r2SCAN+D3(BJ)-ATM run on TaPt8 in I4/mmm, -0.8% uniaxial strain along [100] finished: density of states within about 0.2 eV of the Fermi energy = 0.824 states/eV per atom, strain energy per atom = 0.809 meV/atom, longitudinal stress in uniaxial tension (+) or compression (−) = -2.051 GPa